Simulation summary

- potassium radium tin telluride (K2RaSnTe4) (space group I-42m, #121): r²SCAN+rVV10 band center ε_5s − E_VBM of occupied Te states -10.07 eV, occupation n_5p per Te atom 4.9, band center ε_5p − E_VBM of occupied Te states -1.38 eV
- lead iron oxide (PbFeO3) (space group R-3, #148): r²SCAN+U E_f -1.30 eV/atom
- Sc-Ru-Rh compound Sc5Ru4Rh (space group P4/mmm, #123): r²SCAN volume-normalized absorption cross section of a small nanosphere in water (400–700 nm) 15 μm²/μm³, volume-normalized absorption cross section of a small nanosphere in water (700–1350 nm) 10 μm²/μm³
- BiCrIrO6 (space group P42nm): r²SCAN+U elastic tensor component C11 221 GPa, elastic tensor component C12 166 GPa, elastic tensor component C13 130 GPa, elastic tensor component C33 422 GPa, elastic tensor component C44 84.2 GPa, elastic tensor component C66 193 GPa